Calculated properties

HfThCl8 in I-4m2, +1% biaxial strain in the (110) plane; GAM; average electronic part of the relative permittivity 3.938; mean long-wavelength refractive index 1.984